Computed values

| crystal | symmetry | system | functional | remark | result |
|---|---|---|---|---|---|
| C | Fd$\bar{3}$m | glide on (111) with slip vector 1/2[1$\bar{1}$0], shuffle-set slip, 2×10²⁰ valence-band holes per cubic centimeter | r2SCAN | not checked against measurements | unstable stacking energy, atoms relaxed only perpendicular to the fault plane 9080 mJ/m²; position of the unstable stacking fault as a fraction of the slip vector (normal relaxation only) 0.5; τ$_{max}$ (relaxed only along the normal) 134.12 GPa |
| Zr | P6$_{3}$/mmc | glide on (0001) with slip vector 1/3[1$\bar{1}$00], stretched by 3% perpendicular to the plane, with the work term for that constant stress included | RPBE on r²SCAN geometries | not checked against measurements | unstable stacking energy, atoms relaxed only perpendicular to the fault plane 267 mJ/m²; generalized stacking fault energy (GSFE) at the end of the slip path, relaxed only normal to the fault plane 214 mJ/m² |
| NiSi$_{2}$ | Fm$\bar{3}$m | glide on (111) with slip vector 1/2[1$\bar{1}$0], 1.56 Å between the planes across the cut, 3% out-of-plane tensile strain, constant-stress enthalpy including the work term of the normal load | r2SCAN | not checked against measurements | unstable stacking energy, atoms relaxed only perpendicular to the fault plane 648 mJ/m²; position of the unstable stacking fault as a fraction of the slip vector (normal relaxation only) 0.29; τ$_{max}$ (relaxed only along the normal) 10.42 GPa |
| Al3Sc | Pm-3m | slip by 1/6[11-2] on (111), between atomic planes 2.36 Å apart | PBEsol on r²SCAN geometries | not checked against measurements | unstable stacking energy, atoms relaxed only perpendicular to the fault plane 571 mJ/m²; generalized stacking fault energy (GSFE) at the end of the slip path, relaxed only normal to the fault plane 522 mJ/m² |
| GaP | F$\bar{4}$3m | glide on (111) with slip vector 1/2[1$\bar{1}$0], glide set | HSE06 on r²SCAN geometries | not checked against measurements | γ$_{usf}$, relaxed parallel as well as perpendicular to the slip plane 1447 mJ/m² |
| MoSi$_{2}$ | I4/mmm | glide on (110) with slip vector 1/2[1$\bar{1}$1], slip between atomic layers 2.28 Å apart, 2% in-plane biaxial compression | LDA on r²SCAN geometries | not checked against measurements | γ$_{usf}$, relaxed parallel as well as perpendicular to the slip plane 2208 mJ/m² |
| SiC | P6$_{3}$mc | glide on (0001) with slip vector 1/3[1$\bar{1}$00], 6H, glide set, p-type, free-hole concentration 2×10²⁰ cm⁻³ | HSE06 on r²SCAN geometries | not checked against measurements | unstable stacking energy, atoms relaxed only perpendicular to the fault plane 2963 mJ/m²; generalized stacking fault energy (GSFE) at the end of the slip path, relaxed only normal to the fault plane 1.8 mJ/m² |
| InP | F$\bar{4}$3m | glide on (111) with slip vector 1/2[1$\bar{1}$0], shuffle-type slip, 2×10²⁰ e⁻/cm³ of free carriers | LDA on r²SCAN geometries | not checked against measurements | unstable stacking energy, atoms relaxed only perpendicular to the fault plane 893 mJ/m² |